Calculated properties

[DFT-LDA] Pd3V2 (space group No. 139): formation energy = -0.25 eV per atom
[DFT (PBEsol)] Ta2Hf3Sc (space group No. 189): formation energy = 0.15 eV per atom